DFT results

According to r2SCAN, substitutional Cl on W sites at the (114)[1-10] symmetric tilt grain boundary of C11b-WSi2 (substituting on the most open W site, one solute atom per 0.82 nm²) (remark: not checked against measurements; the solute relaxes over 1 Å off that site) has an impurity segregation energy with respect to a substitutional lattice site in bulk WSi2 (negative if bound) of -1.88 eV.